Calculated properties

We ran transition-state theory on HSE06-D3(BJ)//r2SCAN+rVV10 (no better than guessing on published processes) on the initial uptake of SiCl4 with no inhibitor on bare buckled-dimer Ge(100)-p(2×2) vs a-SiO<sub>2</sub> (4.1 OH/nm²) (precursor at 10 Pa) (remark: r2SCAN+rVV10 missed its lab check on sticking probabilities; first steps on ideal surfaces, not a film's selectivity; one patch of a glass that a learned potential made; the reference surface relaxed to a lower form; the slab has a lower form; this approach missed its lab check on selectivity; uptake on bare Ge may be too low) and found that its log₁₀ of the uptake rate on bare Ge relative to that on SiO<sub>2</sub> (T = 400 °C) is 5.4 and its log₁₀ of the uptake rate on bare Ge relative to that on SiO<sub>2</sub> (T = 500 °C) is 4.3.